DFT results

LiMgGeS3 [P-31m] by r²SCAN+rVV10 => shear modulus 34 GPa, Young's modulus 84 GPa
Er2MgNi2 [R-3] by r2SCAN => shear modulus 25.8 GPa, Young's modulus 69.2 GPa
Sr2SnTe4 [Ama2] by r²SCAN+rVV10 => bulk modulus 25 GPa
TiSi39C40 [Pm] by OFR2 => volume 10.5 Å³ per atom
CuSi17As3 [Pm], no spin by r2SCAN => formation energy 0.04 eV per atom
(100)-oriented Pt4BeGe2Si surface [P21] by PBEsol => work function 4.75 eV
(010)-oriented scandium vanadate surface [Cmcm], on: cation by r2SCAN => adsorption energy of H2O on a metal or metalloid ion -0.82 eV, adsorption energy of NH3 on a metal or metalloid ion -1.06 eV, adsorption energy of H2O on a metal or metalloid ion less that of NH3 0.25 eV
Ta17Se3S4 [C2/m] by r2SCAN => net magnetic moment 0.00 μB per atom
(121)-oriented AcScS3 surface [Pnma] by r²SCAN+rVV10 => surface energy 0.89 J/m²
ZnBeO2 [I-42d] by DD-RSH-CAM with spin-orbit coupling => theoretical band gap 6.31 eV
TlInCl2 [P4mm] by r²SCAN+rVV10 => shear modulus 9 GPa, Young's modulus 23 GPa
Ba2Mg14Pt8Cu21 [R3m] by r2SCAN => theoretical band gap 0.00 eV